Computed values

Q: What does HSE06 give for wurtzite Al₀.₈₃Sc₀.₁₇N containing 16.7 at.% yttrium relative to total cations (no applied stress, one SQS realization with cell contents Al₃₂Sc₈Y₈N₄₈) (remark: the same calculation in r2SCAN+rVV10 missed its lab check)?
A: The high-frequency dielectric constant perpendicular to the c axis is 4.84 and the electronic dielectric constant along [0001] is 4.98.

Task: estimate the r2SCAN result for wurtzite AlN with Ca on 8.33% of the cation sites and Si on 8.33% of the cation sites (stress-free, one quasi-random Al40Ca4Si4N48 cell) (remark: the same calculation in r2SCAN+rVV10 missed its lab check).
Answer: high-frequency dielectric constant perpendicular to the c axis 4.34 and electronic dielectric constant along [0001] 4.51

Task: estimate the LDA result for wurtzite-type GaN with magnesium substituted on 8.33% and tin on 8.33% of the cation sites (no applied stress, one SQS realization with cell contents Ga₄₀Mg₄Sn₄N₄₈) (remark: the same calculation in r2SCAN+rVV10 missed its lab check).
Answer: high-frequency dielectric constant perpendicular to the c axis 5.89 and electronic dielectric constant along [0001] 6.11

Q: What does r2SCAN give for wurtzite Al₀.₇₅Sc₀.₂₅N containing 4.17 at.% lutetium relative to total cations (no applied stress, one SQS realization with cell contents Al₃₄Sc₁₂Lu₂N₄₈) (remark: the same calculation in r2SCAN+rVV10 missed its lab check)?
A: The high-frequency dielectric constant perpendicular to the c axis is 4.88 and the electronic dielectric constant along [0001] is 5.07.

Task: estimate the r2SCAN result for wurtzite-type AlN with calcium substituted on 8.33% and tin on 8.33% of the cation sites (no applied stress, one SQS realization with cell contents Al₄₀Ca₄Sn₄N₄₈) (remark: the same calculation in r2SCAN+rVV10 missed its lab check).
Answer: high-frequency dielectric constant perpendicular to the c axis 4.55 and electronic dielectric constant along [0001] 4.75

Task: estimate the LDA result for wurtzite GaN containing 25 at.% scandium relative to total cations (no applied stress, one SQS realization with cell contents Ga₃₆Sc₁₂N₄₈) (remark: the same calculation in r2SCAN+rVV10 missed its lab check).
Answer: high-frequency dielectric constant perpendicular to the c axis 6.04 and electronic dielectric constant along [0001] 6.23

Q: What does r2SCAN+rVV10 give for wurtzite AlN with Lu on 8.33% of the cation sites ((0001) film at -2% biaxial strain, one quasi-random Al44Lu4N48 cell) (remark: this method missed its lab check)?
A: The high-frequency dielectric constant perpendicular to the c axis is 4.39 and the electronic dielectric constant along [0001] is 4.60.

Task: estimate the PBEsol result for wurtzite-type AlN with magnesium substituted on 16.7% and tantalum on 8.33% of the cation sites ((0001) layer biaxially strained by +3%, one Al₃₆Mg₈Ta₄N₄₈ quasirandom cell, no configurational averaging) (remark: the same calculation in r2SCAN+rVV10 missed its lab check).
Answer: high-frequency dielectric constant perpendicular to the c axis 5.06 and electronic dielectric constant along [0001] 5.41

Q: What does LDA give for wurtzite AlN with Be on 25% of the cation sites and Ge on 25% of the cation sites (stress-free, one quasi-random Al24Be12Ge12N48 cell) (remark: the same calculation in r2SCAN+rVV10 missed its lab check)?
A: The high-frequency dielectric constant perpendicular to the c axis is 4.94 and the electronic dielectric constant along [0001] is 5.14.

Q: What does PBEsol give for wurtzite GaN containing 16.7 at.% lutetium relative to total cations ((0001) layer biaxially strained by -1%, one Ga₄₀Lu₈N₄₈ quasirandom cell, no configurational averaging) (remark: the same calculation in r2SCAN+rVV10 missed its lab check)?
A: The high-frequency dielectric constant perpendicular to the c axis is 6.08 and the electronic dielectric constant along [0001] is 6.29.

Q: What does HSE06 give for B-substituted wurtzite AlN (25% of all cation sites) with neighboring c-plane cation layers filled one by one (supercell of Al₃₆B₁₂N₄₈, σij = 0 for all components) (remark: the same calculation in r2SCAN+rVV10 missed its lab check)?
A: The high-frequency dielectric constant perpendicular to the c axis is 4.16 and the electronic dielectric constant along [0001] is 4.25.

Q: What does PBEsol give for wurtzite AlN containing 16.7 at.% indium relative to total cations ((0001) layer biaxially strained by -1%, one Al₄₀In₈N₄₈ quasirandom cell, no configurational averaging) (remark: the same calculation in r2SCAN+rVV10 missed its lab check)?
A: The high-frequency dielectric constant perpendicular to the c axis is 4.95 and the electronic dielectric constant along [0001] is 5.22.